First-principles data

At the PBEsol level, cubic HfRuCoAl [F-43m] shows a Poisson's ratio νH in the Hill approximation of 0.275, a vL (polycrystal) of 5.683 km s⁻¹, a transverse acoustic velocity vT in polycrystalline form of 3.168 km s⁻¹ and a Debye temperature ΘD from the average sound velocity of 434.7 K.

At the LDA level, Y4O [Pm-3m] shows a Poisson's ratio νH in the Hill approximation of 0.311, a vL (polycrystal) of 4.535 km s⁻¹, a transverse acoustic velocity vT in polycrystalline form of 2.375 km s⁻¹ and a Debye temperature ΘD from the average sound velocity of 281.0 K.